Simulation summary

Q: What does DD-r2SCANH give for Pt substituting for Ni in CdNiC2O6 (R-3) (1 in 7)?
A: The theoretical maximum bandgap in the neighbourhood of the Fermi energy is 4.336 eV, the theoretical HOMO-LUMO gap is 4.336 eV, the total spin moment ms of the cell is 12 Bohr magnetons and the largest atomic spin magnetic moment is 1.802 Bohr magnetons.